Simulation summary

amorphous Ag5Sn5Se78S12
functional: r²SCAN with HSE06's shift
remark: a learned potential made the glass; this method failed a lab check: Tauc gap, between like materials
calculated optical gap E_opt from Tauc extrapolation: 0.983 eV